* Ag5Pb2O6 (space group P-31m), DFT-r2SCAN optimised crystal structure: r2SCAN meta-GGA (ρ₀λ)_a, constant mean free path 41.9 ×10⁻¹⁶ Ω m², c-axis ρ₀λ figure of merit in the constant-mean-free-path approximation 80.0 ×10⁻¹⁶ Ω m², ρλ product (constant mean free path, from the direction-averaged conductivity) 49.8 ×10⁻¹⁶ Ω m²
* ZrN (space group Fm-3m), Ti substituting for Zr: r2SCAN meta-GGA net Bader charge of titanium 1.73 e, magnetic moment on the Ti atom 0.0 Bohr magnetons, V_rel -4.4 Å³, shortest titanium-nitrogen distance 2.24 Å
* cubic GaP, interstitial P, charge 0, spin 1/2, about Cs symmetry, nucleus: P with 4 Ga at 2.33 to 2.37 Å, 4.66 Å from the atom with the most spin, mean of 2 alike: r²SCAN on HSE06 geometries (remark: the isotropic part lacks core polarization) A_iso(³¹P) 82.1 MHz, ³¹P anisotropic hyperfine coupling constant b (A∥ = a + 2b) 10.6 MHz
* the reactant complex of the gas-phase reaction Si(OCH3)3(CH2CH2CH3) + B(OH)(OSiH3)2 → Si(OCH3)2(CH2CH2CH3)(OB(OSiH3)2) + CH3OH, singlet; second reactant: a molecular model of boron's hydroxyl; surface modeled: silica: ωB97X-D3(BJ) separation of the hydrogen and oxygen atoms between which the reaction forms a bond 1.82 Å, Mayer bond order (MBO) of the H–O bond created during the reaction 0.05
* silicon (100)-(2×1) with a single fluorine on each dimer atom, etch step (*Si)2(*SiF)GeF + HF(g) → (*Si)2GeF2 + *SiHF (HF breaking the Ge-Si dimer bond; Ge in place of the reacting Si atom), 1.18 nm^2 surface supercell: ωB97M-V//r²SCAN+rVV10 (remark: not checked against measurements) E_ads before reaction (negative = bound) -0.45 eV, reaction energy from the separated reactants to the product -0.82 eV
* the 180° domain wall on (21-30) in wurtzite InN, an IDB* with a kink every 2½ cells, whose step moves those kinks, at -4% biaxial strain across the polar axis: HSE06 on r²SCAN+rVV10 geometries (remark: not checked against measurements) domain wall formation energy per unit area 280.8 mJ/m², domain-wall migration barrier per unit area 214.1 mJ/m²
* gaseous GaMe2(NEtMe), name: (ethylmethylamido)dimethylgallium: B2GP-PLYP-D3(BJ)//ωB97X-D3(BJ) (remark: not checked against measurements) ionization energy (adiabatic) 7.34 eV
* methylated amorphous SiO2 (a model of SiOCH), with 2.8 Si-CH3 and 1.4 OH per nm², reaction O-H* + Ta(NtBu)(NMe2)3 → O-Ta(NHtBu)(NMe2)3* (Ta(NtBu)(NMe2)3 = (tert-butylimido)tris(dimethylamido)tantalum), 1.45 nm² cell: rev-vdW-DF2//r²SCAN+rVV10 (remark: not checked against measurements; one patch of a glass that a learned potential made; the slab may have a lower form) E(adsorbed products) − E(separated reactants) -1.83 eV